At the DFT-r2SCAN level, CdInLiSe$_{3}$ (Cm) shows an E$_{form}$ of -0.95 eV/atom. At the DFT-r2SCAN level, MoSi$_{2}$WZr$_{2}$ (C2/m) shows a mass density of 8.320 g cm⁻³, a mean nearest-neighbour (NN) spacing of 2.689 Å, an average distance between Mo and its 8 nearest neighbours of 2.688 Å and an average distance between W and its 8 nearest neighbours of 2.667 Å. According to DFT-r2SCAN, As substituting for Be in BeO (P42/mnm) (1 in 16) has a net spin magnetization integrated over the cell of 0.999 Bohr magnetons and a maximum site-projected spin moment of 0.414 Bohr magnetons. At the r2SCAN+SOC level, a neutral Hf vacancy in HfGaS (P4/nmm) (24-atom cell) shows a density of states within about 0.4 eV of the Fermi energy of 0.425 states/eV per atom. According to DFT-PBEsol, an As-on-Ge substitution in Cu$_{2}$GePd$_{6}$ (C2/m) (1-in-4 replacement) has a substitutional energy of 0.61 eV. At the r2SCAN+D3(BJ) level, Si substituting for Cd in chalcopyrite CdGeP2 (I-42d) (1 in 10) shows a substitutional energy of 2.12 eV. At the DFT-PBEsol level, the (100) face of ordered Si$_{0.5}$Ge$_{0.5}$ (Pnnm) (11.1 Å layer with hydrogen surface passivation) shows an ionization potential (IP) of 4.80 eV. At the DFT-r2SCAN level, P substituting for Sn (6-fold site) in a sheet of Sn2O3 (1 in 12) shows a unit-cell parameter a of 3.128 Å, a cell parameter along the b axis of 14.67 Å, a thickness excluding van der Waals radii of 5.121 Å, an average distance from the dopant site to its 6 nearest neighbors of 1.762 Å and an areal strain based on area per atom of -4.639 %. According to DFT-r2SCAN, a neutral missing Si atom in SiTi$_{3}$ (Pm$\bar{3}$n) (32-atom supercell) has a density of states within about 0.4 eV of the Fermi energy of 1.343 states/eV per atom. At the SevenNet-0 (machine-learned potential) level, Bi$_{2}$CaNbO$_{8}$ (Cmmm) shows a bulk modulus K of 114 GPa. According to DFT-PBEsol, GaScY (Pnma) has a density of states within about 0.4 eV of the Fermi energy of 1.023 states/eV per atom, a Hill-averaged shear modulus G$_{H}$ of 29.24 GPa, a Hill Young's modulus E$_{H}$ of 76.64 GPa, a VRH Poisson's ratio of 0.310, a polycrystalline longitudinal elastic wave velocity v$_{l}$ of 4.653 km s⁻¹ and a transverse wave speed c$_{T}$ in a polycrystalline solid of 2.439 km s⁻¹. At the WC level, the (10-10) surface of Pt5Al (P-62m) (12.4 Å film) (remark: doubtful: it includes the strain energy of another functional's geometry) shows a specific surface energy of 2.37 J/m².